Compound & Symmetry & Method & Result \\
\hline
monoclinic In$_2$AlPAs$_2$ & Cm & r²SCAN & volume 26 Å³/atom \\
rhombohedral PdPtH$_6$ & R$\bar{3}$ & PBEsol & bulk modulus 38 GPa \\